{"compound": "LaCoNiB2", "space_group": "I-4m2", "method": "SevenNet-0 (machine-learned potential)", "mean atomic volume [A^3/atom]": 13.3}
{"compound": "B2NP", "space_group": "P-4m2", "method": "LDA", "mean atomic volume [A^3/atom]": 8.4}
{"compound": "Na2TaBiO6", "space_group": "R3", "system": "at 4 gigapascals", "method": "PET-MAD-S 1.6 (machine-learned potential)", "mean atomic volume [A^3/atom]": 12.0}
{"compound": "Fe4Pt5", "space_group": "I4/mmm", "method": "r2SCAN", "mean atomic volume [A^3/atom]": 14.2}